With r2SCAN, we obtain for Hf2Zr2C3N (R-3m) (remark: doubtful: it includes the strain energy of another functional's geometry) an E_f of -1.38 eV atom⁻¹.
With PBE, we obtain for TaV5CN5 (P3m1) (remark: doubtful: it includes the strain energy of another functional's geometry) an E_f of -0.95 eV atom⁻¹.
Calculations on GdRh2Ni8Si2 (P4/nmm) with PBE+U yield an E_f of -0.40 eV atom⁻¹.
Calculations on HfNiGe (P4/nmm) with TPSS (remark: doubtful: it includes the strain energy of another functional's geometry) yield an E_f of -0.74 eV atom⁻¹.
With optB88-vdW, we obtain for ZrTi3Si4 (Pm) (remark: doubtful: it includes the strain energy of another functional's geometry) an E_f of -0.71 eV atom⁻¹.
Calculations on HfVNb2N4 (Pmm2) with MACE-MPA-0 (machine-learned potential) yield an E_f of -1.17 eV atom⁻¹.
With LDA, we obtain for WMoSeSTe2 (P3m1) (remark: doubtful: it includes the strain energy of another functional's geometry) an E_f of -0.43 eV atom⁻¹.
With r2SCAN, we obtain for KNaBeF4 (P63) an E_f of -3.26 eV atom⁻¹.